Computed values

Within PBEsol, Cu$_3$CoSe$_4$ [P$\bar{4}$3m] (remark: doubtful) is found to have a total magnetic moment per atom of 0.22 μ_B/atom. Within HSE06, the (11$\bar{2}$0) surface plane of Mn$_4$NiAuN$_2$ [P$\bar{6}$m2] (thickness t = 5.6 Å) is found to have a total magnetic moment per atom of 1.95 μ_B/atom. Within r2SCAN, the (100) surface plane of MnPd$_8$ [I4/mmm] (thickness t = 8.2 Å) is found to have a total magnetic moment per atom of 0.78 μ_B/atom. The (11$\bar{2}$0) surface plane of CrTi$_2$ZrN$_4$ [R3m] (thickness t = 6.1 Å) was studied in HISS, where its total magnetic moment per atom equals 0.37 μ_B/atom. Within r²SCAN+D3(BJ), a two-dimensional (2D) nanosheet of NpOI [P4/nmm] (3-layer) is found to have a total magnetic moment per atom of 1.33 μ_B/atom. A two-dimensional (2D) nanosheet of nickel phosphorus triselenide [R$\bar{3}$] (2-layer) was studied in rev-vdW-DF2 (remark: not the ground state), where its total magnetic moment per atom equals 0.20 μ_B/atom. Within BEEF-vdW, Mn2FePdNi2 [P4mm] is found to have a total magnetic moment per atom of 2.02 μ_B/atom. Within PBEsol, the (10$\bar{1}$0) surface plane of MnPdS$_2$ [R$\bar{3}$m] (thickness t = 4.5 Å) is found to have a total magnetic moment per atom of 0.48 μ_B/atom. The (10$\bar{1}$0) surface plane of Ni$_3$In [P6$_3$/mmc] (thickness t = 13.7 Å) was studied in BEEF-vdW, where its total magnetic moment per atom equals 0.13 μ_B/atom. Within HSE06, Mg$_2$MnPd$_3$ [P$\bar{3}$m1] (remark: not the ground state) is found to have a total magnetic moment per atom of 0.79 μ_B/atom. Within r2SCAN, V2Fe4Ni3Pt3 [I4/mmm] is found to have a total magnetic moment per atom of 1.13 μ_B/atom. The (11$\bar{2}$0) surface plane of PrAlH$_6$ [R$\bar{3}$m] (thickness t = 6.3 Å) was studied in HSE03, where its total magnetic moment per atom equals 0.25 μ_B/atom. Within PBEsol, a thin film exposing the (11$\bar{2}$0) face of BaMoF$_6$ (~11 Å thick, indexed on the ordered crystal's axes, outermost F replaced by Cl) is found to have a total magnetic moment per atom of 0.25 μ_B/atom. Within rVV10, a two-dimensional (2D) nanosheet of VP$_2$S$_6$ [R3] (layer number N = 1) is found to have a total magnetic moment per atom of 0.11 μ_B/atom. Within HISS, a (100) film of SrMnRhGe2 (about 8 Å thick) is found to have a total magnetic moment per atom of 0.73 μ_B/atom. The (11$\bar{2}$0) surface plane of corundum-type vanadium trioxide (thickness t = 4.8 Å) was studied in r2SCAN, where its total magnetic moment per atom equals 0.80 μ_B/atom. Within PBEsol, the (010) surface plane of VW$_2$Si$_6$ [Immm] (thickness t = 3.9 Å) is found to have a total magnetic moment per atom of 0.15 μ_B/atom. neodymium oxysulfide [P$\bar{3}$m1] was studied in v2-sregTM, where its total magnetic moment per atom equals 1.20 μ_B/atom. The (100) face of orthorhombic Mn2 N1 P1 Y1 [Cmcm] (d_slab = 3.6 Å) was studied in PBEsol, where its total magnetic moment per atom equals 0.74 μ_B/atom. Within PBEsol, the (001) surface plane of Co$_2$Pd$_3$Ni$_4$ [C2/m] (thickness t = 5.5 Å) is found to have a total magnetic moment per atom of 0.87 μ_B/atom. Within PBEsol+SOC, the (100) surface plane of Mn$_4$RhCo$_3$ [I4/mmm] (thickness t = 4.0 Å) is found to have a total magnetic moment per atom of 2.75 μ_B/atom. Within HISS, the (100) surface plane of ScFeSi [I4/mmm] (thickness t = 5.8 Å) is found to have a total magnetic moment per atom of 0.62 μ_B/atom. Within HSE06, a thin film exposing the (010) face of Y$_3$FeAg (~8 Å thick, indexed on the ordered crystal's axes, outermost Ag replaced by Au) is found to have a total magnetic moment per atom of 0.14 μ_B/atom. Co$_2$Ni [I4$_1$/amd] was studied in r²SCAN+rVV10, where its total magnetic moment per atom equals 1.46 μ_B/atom. Within PBEsol, EuZnCuGa$_2$ [I2$_1$2$_1$2$_1$] is found to have a total magnetic moment per atom of 1.37 μ_B/atom. Within HSE12s, NiCo3Al2 [P4/mmm] (remark: doubtful: the cell isn't fully relaxed) is found to have a total magnetic moment per atom of 1.07 μ_B/atom. The (11-20) surface of Fe2Co3Pd3 [P3m1] (4.0 Å film) was studied in PBEsol, where its total magnetic moment per atom equals 1.55 μ_B/atom. Within r2SCAN, Ba$_2$MnNiAs$_2$N [P1] (remark: doubtful) is found to have a total magnetic moment per atom of 0.29 μ_B/atom. Within r2SCAN, TiCl3 [C2/c] is found to have a total magnetic moment per atom of 0.25 μ_B/atom. The (110) surface plane of CoPtNi$_2$Al$_4$ [P4mm] (thickness t = 6.1 Å) was studied in HSE06, where its total magnetic moment per atom equals 0.19 μ_B/atom. Within LDA, Mn$_4$FeNi$_5$ [C2/m] is found to have a total magnetic moment per atom of 2.02 μ_B/atom. The (0001) surface of NbCo2Ni [R-3m] (6.2 Å film) was studied in PBEsol, where its total magnetic moment per atom equals 0.34 μ_B/atom.